[HSE06 + SOC] NbSe2Br2 (space group No. 2), hole-type charge carriers: Seebeck coefficient S at T = 600 K and doping concentration 1e+18 cm⁻³ = 704 μV/K, Seebeck coefficient S at T = 600 K and doping concentration 1e+19 cm⁻³ = 506 μV/K, Seebeck coefficient S at T = 600 K and doping concentration 1e+20 cm⁻³ = 308 μV/K, Seebeck coefficient S at T = 600 K and doping concentration 1e+21 cm⁻³ = 118 μV/K
[DFT (r2SCAN)] CrFeP (space group No. 62): mean vibrational frequency = 294 cm-1, Debye temp. (from avg. phonon frequency) = 563 K, maximum phonon gap = 16 cm-1, zero-point energy (ZPE) = 54.6 meV per atom, isochoric specific heat capacity (298 K) = 0.452 J g⁻¹ K⁻¹